DFT results

TiCuAl2 [P4/mmm] | rev-vdW-DF2 | DOS within ~0.2 eV of EF: 0.538 states/eV per atom | mean Fermi velocity ⟨vF⟩: 3.823 10⁵ m/s
dicobalt phosphide [Pnma], (010) slab, 3.5 Å thick | DFT (PBEsol) | DOS within ~0.2 eV of EF: 1.754 states/eV per atom
ordered NbW0.5Mo0.5 [Cmm2], (010) slab, 6.9 Å thick | DFT (PBE) | DOS within ~0.2 eV of EF: 1.109 states/eV per atom
HfZrN2 [P-6m2] | DFT-LDA | DOS within ~0.2 eV of EF: 0.267 states/eV per atom
lautite (CuAsS) [Pnma], (001) surface, 5.4 Å film | PBE+D4 | DOS within ~0.2 eV of EF: 0.297 states/eV per atom
WReSe4 [Cm], atomically thin sheet, layer count 2 | r2SCAN meta-GGA | DOS within ~0.2 eV of EF: 0.383 states/eV per atom
TiCoSi [Pnma], (001) slab, 6.9 Å thick | rev-vdW-DF2 | DOS within ~0.2 eV of EF: 1.155 states/eV per atom
LaNi2Si2 [I4/mmm] | DFT (PBE) | DOS within ~0.2 eV of EF: 0.733 states/eV per atom
ordered Ta0.5Nb0.5As0.5P0.5 [Imm2], (010) slab, 10.2 Å thick | DFT (PBEsol) | DOS within ~0.2 eV of EF: 0.563 states/eV per atom
NbMoCr2N2 [P4mm], (110) slab, 6.4 Å thick | DFT (PBE) (remark: doubtful) | DOS within ~0.2 eV of EF: 0.791 states/eV per atom
ordered In0.5Ga0.5P [R-3m], (11-20) slab, 7.6 Å thick | DFT (PBE) | DOS within ~0.2 eV of EF: 0.286 states/eV per atom
CoPdSi2 [P21] | PW91 | DOS within ~0.2 eV of EF: 0.420 states/eV per atom
CuZnSn [Fmmm], (110) surface, 9.1 Å film | DFT (PBEsol) | DOS within ~0.2 eV of EF: 0.364 states/eV per atom
titanium monosilicide, film with its surfaces parallel to the (100) planes, with a thickness of about 11 Å | LDA (VWN) (remark: doubtful) | DOS within ~0.2 eV of EF: 0.649 states/eV per atom
molybdenum, film with its surfaces parallel to the (110) planes, thickness ≈ 9 Å, W substituted for the outermost Mo | DFT-LDA | DOS within ~0.2 eV of EF: 0.732 states/eV per atom
tungsten phosphide [I41md], (110) slab, 4.5 Å thick | WC | DOS within ~0.2 eV of EF: 0.621 states/eV per atom